Computed values

| Compound | Case | Theory | Remark | Defect formation energy E_f for q = -1 [eV] |
|---|---|---|---|---|
| interstitial H near the interface of SiO2 on Si0.5Ge0.5(001) strained to Si | 0.4 Å into the amorphous SiO2 from interface 2, bonded to 1 Si at charge +1, bonded to 1 Si at charge -1, Fermi level at the VBM of Si0.5Ge0.5, against H2 molecules | r2SCAN meta-GGA | one site in one model; not checked against measurements | 1.44 |